DFT results

Experiment gives Au (Fm-3m) a band gap of 0 eV (a metal, no gap). hybrid DFT (HSE06) predicts that Au (gold) (P6/mmm, hexagonal) has a calculated band gap of 0.00 eV. DFT (LDA) predicts that Ta2WFe (P4/mmm, tetragonal) has a calculated band gap of 0.00 eV. r2SCAN+D3(BJ) gives LiCaCl3 (R3c, rhombohedral) a calculated band gap of 6.54 eV. r2SCAN+rVV10 gives NbSeS (R3m) (4 + 4 superlattice) a calculated band gap of 0.00 eV. When MoAs2 (C2/m) is measured, the band gap is 0 eV (a metal, no gap). sX-LDA gives MoAs2 (molybdenum diarsenide) (P63/mmc, hexagonal) a calculated band gap of 0.00 eV. MS-B86bl gives Ta6RhSb (Pm-3, cubic) ((1,1) superlattice) a calculated band gap of 0.00 eV. DFT (r2SCAN) gives CeSeCl (P4/nmm, tetragonal) a calculated band gap of 0.00 eV. When TiO2 (I41/amd) is measured, the band gap is 3.2 eV (anatase, bulk value). RS-DDH gives anatase titania a calculated band gap of 3.65 eV. DFT (r2SCAN) gives Ru2Ge (Pnma, orthorhombic) a calculated band gap of 0.00 eV. DFT-PBEsol predicts that KFeO3 (Pm-3m, cubic) has a calculated band gap of 0.00 eV. hybrid DFT (HSE06) predicts that ordered Hf0.5Zr0.5SiSe4 (I-4, tetragonal) has a calculated band gap of 0.50 eV. DFT (LDA) gives a nanosheet of ordered GeSe0.5Te0.5 (parallel bilayer, Se over a deeper Ge site of the adjacent layer) a calculated band gap of 0.00 eV. DFT (LDA) gives ZrTaV2GeSi (P4mm, tetragonal) ((1,1) superlattice) a calculated band gap of 0.00 eV. HISS gives CaLaCu2Ge4 (Amm2, orthorhombic) a calculated band gap of 0.00 eV. HSE03 gives Pt2NiGa (I4/mmm, tetragonal) a calculated band gap of 0.00 eV. HSE06+D3(BJ) gives TaS2 (tantalum(IV) sulfide) (R-3m, rhombohedral) a calculated band gap of 0.00 eV.